Computed values

Calculations on the (101) surface plane of tetragonal LiSr2AlBi2H2 (space group P-4m2) with DFT-r2SCAN (remark: may be polar) yield a surface energy γ of 0.60 J m-2.
Calculations on Ba2SnSbO6 (space group Fm-3m) with r²SCAN+rVV10 yield a calculated bandgap of 0.00 eV.
With r²SCAN+U, we obtain for monoclinic CuO (cupric oxide) (space group P2/m) an E_form of -0.81 eV/atom. Experimentally, CuO (tenorite, C2/c) has a formation enthalpy of -37.6 kcal/mol (298 K).
Calculations on Y2Se3 (space group Immm) (no spin) with DFT-r2SCAN yield a mass density of 4.69 g/cm³ and a cohesive energy E_c of 5.36 eV/atom. When Y2Se3 (Fddd) is measured, the density is 5.13 g/cm³.
Calculations on orthorhombic KNaMg2H2F4 (space group Immm) with r²SCAN+rVV10 yield a mass density of 2.65 g/cm³, an energy above the lowest-energy combination of other phases of 32 meV per atom and a cohesive energy E_c of 3.87 eV/atom.
Calculations on orthorhombic LiCd2AlTe4 (space group Pmn2_1) with r²SCAN+rVV10 yield a lowest zone-center optical phonon frequency of 29 cm^-1 and a maximum vibrational wavenumber of 342 cm^-1.
With r²SCAN+U, we obtain for triclinic MnGa3O6 (space group P1) (remark: the magnetic order is undecided) a maximum on-site magnetic moment of 3.34 μB, a saturation magnetization of 0.00 T and a FM stabilisation energy against the most favourable competing order of 0.0 meV per magnetic atom.
With r²SCAN+U, we obtain for trigonal GeW6O14 (space group P3) a mass density of 10.36 g/cm³.
With DFT-r2SCAN, we obtain for tetragonal GaSn9 (space group I-4) (wavelength: 633, thickness: 10) a smallest eigenvalue of the plasma frequency tensor of 3.28 eV, a plasma frequency anisotropy ω_p,mid/ω_p,max along the principal axes of 0.99, a spectral width of the transparent region above the lowest plasmon frequency of 0.00 eV, a R at 633 nm of 39 %, a −ε_1/ε_2 at 633 nm of 0.00 and a color coordinate L* of 69.
Calculations on monoclinic Ag2Ge2Sb2Se5S (space group P2_1) with DFT-r2SCAN yield a magnetic moment of 0.00 μB/atom.
Calculations on TiTaIrPtGe2 (space group R3m) with DFT-HSE06 yield a calculated min. direct gap of 1.91 eV, a mass density of 11.99 g/cm³ and an energy above the lowest-energy combination of other phases of 9 meV per atom.
Calculations on hexagonal La2NbIr3Be12 (space group P6/mmm) with DFT-r2SCAN yield a volume of 12.2 Å^3/atom.
Calculations on trigonal POF3 (phosphoryl fluoride) (space group P-3m1) with r²SCAN+rVV10 yield a volume of 24.4 Å^3/atom.
Calculations on MgAl3SiAs5 (space group C2221) (temperature: 300) with DFT-r2SCAN yield a κ_ph ∥ c (300 K, BTE, r2SCAN) of 35.81 W m⁻¹ K⁻¹.
With DFT-r2SCAN, we obtain for O1-CoO2 (space group P-3m1) an E_form of -1.00 eV/atom.
Calculations on rhombohedral Lu2Sc6MgIr9 (space group R-3) with DFT-r2SCAN yield a calculated bandgap of 0.00 eV.